{"formula": "Cmcm LaRh(001) on I4/mmm Ba2ZrO4(001)", "xc": "r²SCAN+rVV10", "shortest nearest-neighbour distance across the interface [Å]": 2.18, "interface dipole potential step ΔV [eV]": 2.19}
{"formula": "Na (110)/Mg2GeO4 (110)", "xc": "r²SCAN+rVV10", "shortest nearest-neighbour distance across the interface [Å]": 2.23, "interface dipole potential step ΔV [eV]": -1.98}
{"formula": "Y4C5 (010)/InP (110)", "xc": "r²SCAN+rVV10", "shortest nearest-neighbour distance across the interface [Å]": 2.37, "interface dipole potential step ΔV [eV]": -1.38}
{"formula": "Fm-3m YP(100) on F-43m BAs(110)", "xc": "r²SCAN+rVV10", "shortest nearest-neighbour distance across the interface [Å]": 2.08, "interface dipole potential step ΔV [eV]": -0.888}
{"formula": "TaP (001)/SnSe (010) [Cmcm]", "xc": "r²SCAN+rVV10", "shortest nearest-neighbour distance across the interface [Å]": 2.68, "interface dipole potential step ΔV [eV]": 0.902}
{"formula": "Ca (100)/InVO4 (011)", "xc": "r²SCAN+rVV10", "shortest nearest-neighbour distance across the interface [Å]": 2.21, "interface dipole potential step ΔV [eV]": -2.03}
{"formula": "ScAl3 (110)/Ge3N4 (10-10)", "xc": "r²SCAN+rVV10", "shortest nearest-neighbour distance across the interface [Å]": 1.89, "interface dipole potential step ΔV [eV]": -0.252}
{"formula": "P4/nmm TaMoN(001) on P63/mmc MnTe(11-20)", "xc": "r²SCAN+rVV10", "shortest nearest-neighbour distance across the interface [Å]": 3.05, "interface dipole potential step ΔV [eV]": -1.52}
{"formula": "α-W (100)/MgSe2 (100)", "xc": "r²SCAN+rVV10", "shortest nearest-neighbour distance across the interface [Å]": 2.47, "interface dipole potential step ΔV [eV]": 0.385}
{"formula": "Cu3Sn (100)/KO (111)", "xc": "r²SCAN+rVV10", "shortest nearest-neighbour distance across the interface [Å]": 3.13, "interface dipole potential step ΔV [eV]": 2.62}
{"formula": "Pd2Si (0001)/Y6WO12 (11-20)", "xc": "r²SCAN+rVV10", "shortest nearest-neighbour distance across the interface [Å]": 1.69, "interface dipole potential step ΔV [eV]": 2.37}
{"formula": "SrRuO3 (010)/tetragonal BaTiO3 (100)", "xc": "r²SCAN+rVV10", "shortest nearest-neighbour distance across the interface [Å]": 1.91, "interface dipole potential step ΔV [eV]": -2.89}